r2SCAN run on 2H-S2Sn [P-3m1, trigonal], carriers: electrons, per-atom: 0.1 finished: r2SCAN superconducting T_c for n-type doping of 0.1 electrons/atom = 18.9 K, anisotropic T_c at a doping of 0.1 electrons per atom (r2SCAN) = 19.2 K, r2SCAN λ_ep at 0.1 e⁻/atom doping = 1.16, logarithmic average phonon frequency ω_log at a doping of 0.1 electrons per atom in r2SCAN = 17.5 meV
r2SCAN run on tetragonal Al2KNaTe4 [P4/mcc, tetragonal], carriers: electrons, per-atom: 0.1 finished: r2SCAN superconducting T_c for n-type doping of 0.1 electrons/atom = 15.2 K, anisotropic T_c at a doping of 0.1 electrons per atom (r2SCAN) = 15.3 K, r2SCAN λ_ep at 0.1 e⁻/atom doping = 2.19, logarithmic average phonon frequency ω_log at a doping of 0.1 electrons per atom in r2SCAN = 7.1 meV
r2SCAN run on orthorhombic GeS, carriers: electrons, per-atom: 0.1 finished: r2SCAN superconducting T_c for n-type doping of 0.1 electrons/atom = 15.9 K, anisotropic T_c at a doping of 0.1 electrons per atom (r2SCAN) = 16.4 K, r2SCAN λ_ep at 0.1 e⁻/atom doping = 1.50, logarithmic average phonon frequency ω_log at a doping of 0.1 electrons per atom in r2SCAN = 10.7 meV
r2SCAN run on tetragonal Ca2H2Te [I4/mmm, tetragonal], carriers: electrons, per-atom: 0.1 finished: r2SCAN superconducting T_c for n-type doping of 0.1 electrons/atom = 0.0 K, anisotropic T_c at a doping of 0.1 electrons per atom (r2SCAN) = 0.0 K, r2SCAN λ_ep at 0.1 e⁻/atom doping = 0.22, logarithmic average phonon frequency ω_log at a doping of 0.1 electrons per atom in r2SCAN = 20.0 meV
r2SCAN run on zinc-blende BeTe, carriers: electrons, per-atom: 0.1 finished: r2SCAN superconducting T_c for n-type doping of 0.1 electrons/atom = 0.6 K, anisotropic T_c at a doping of 0.1 electrons per atom (r2SCAN) = 0.7 K, r2SCAN λ_ep at 0.1 e⁻/atom doping = 0.39, logarithmic average phonon frequency ω_log at a doping of 0.1 electrons per atom in r2SCAN = 23.0 meV
r2SCAN run on corundum-type Lu2S3, carriers: electrons, per-atom: 0.1 finished: r2SCAN superconducting T_c for n-type doping of 0.1 electrons/atom = 2.6 K, anisotropic T_c at a doping of 0.1 electrons per atom (r2SCAN) = 2.7 K, r2SCAN λ_ep at 0.1 e⁻/atom doping = 0.56, logarithmic average phonon frequency ω_log at a doping of 0.1 electrons per atom in r2SCAN = 13.7 meV
r2SCAN run on SmInS3 [Pnma], carriers: electrons, per-atom: 0.1 finished: r2SCAN superconducting T_c for n-type doping of 0.1 electrons/atom = 16.0 K, anisotropic T_c at a doping of 0.1 electrons per atom (r2SCAN) = 18.2 K, r2SCAN λ_ep at 0.1 e⁻/atom doping = 1.26, logarithmic average phonon frequency ω_log at a doping of 0.1 electrons per atom in r2SCAN = 13.8 meV
r2SCAN run on hexagonal C2MgSi2 [P6_3/mmc, hexagonal], carriers: electrons, per-atom: 0.1 finished: r2SCAN superconducting T_c for n-type doping of 0.1 electrons/atom = 4.5 K, anisotropic T_c at a doping of 0.1 electrons per atom (r2SCAN) = 5.1 K, r2SCAN λ_ep at 0.1 e⁻/atom doping = 0.47, logarithmic average phonon frequency ω_log at a doping of 0.1 electrons per atom in r2SCAN = 44.4 meV
r2SCAN run on orthorhombic AgBiCa2Te4 [Cmmm, orthorhombic], carriers: electrons, per-atom: 0.1 finished: r2SCAN superconducting T_c for n-type doping of 0.1 electrons/atom = 3.9 K, anisotropic T_c at a doping of 0.1 electrons per atom (r2SCAN) = 4.0 K, r2SCAN λ_ep at 0.1 e⁻/atom doping = 0.86, logarithmic average phonon frequency ω_log at a doping of 0.1 electrons per atom in r2SCAN = 6.4 meV
r2SCAN run on rhombohedral NaScSe2 [R-3m, rhombohedral], carriers: electrons, per-atom: 0.1 finished: r2SCAN superconducting T_c for n-type doping of 0.1 electrons/atom = 0.0 K, anisotropic T_c at a doping of 0.1 electrons per atom (r2SCAN) = 0.0 K, r2SCAN λ_ep at 0.1 e⁻/atom doping = 0.20, logarithmic average phonon frequency ω_log at a doping of 0.1 electrons per atom in r2SCAN = 17.4 meV
r2SCAN run on cristobalite-type GeO2 [P4_12_12, tetragonal], carriers: electrons, per-atom: 0.1 finished: r2SCAN superconducting T_c for n-type doping of 0.1 electrons/atom = 8.6 K, anisotropic T_c at a doping of 0.1 electrons per atom (r2SCAN) = 8.7 K, r2SCAN λ_ep at 0.1 e⁻/atom doping = 0.78, logarithmic average phonon frequency ω_log at a doping of 0.1 electrons per atom in r2SCAN = 19.2 meV
r2SCAN run on cubic CdO4Sc2 [Fd-3m, cubic], carriers: electrons, per-atom: 0.1 finished: r2SCAN superconducting T_c for n-type doping of 0.1 electrons/atom = 12.0 K, anisotropic T_c at a doping of 0.1 electrons per atom (r2SCAN) = 18.0 K, r2SCAN λ_ep at 0.1 e⁻/atom doping = 0.92, logarithmic average phonon frequency ω_log at a doping of 0.1 electrons per atom in r2SCAN = 17.9 meV
r2SCAN run on La2Te3 [Pnma], carriers: electrons, per-atom: 0.1 finished: r2SCAN superconducting T_c for n-type doping of 0.1 electrons/atom = 0.0 K, anisotropic T_c at a doping of 0.1 electrons per atom (r2SCAN) = 0.0 K, r2SCAN λ_ep at 0.1 e⁻/atom doping = 0.24, logarithmic average phonon frequency ω_log at a doping of 0.1 electrons per atom in r2SCAN = 11.1 meV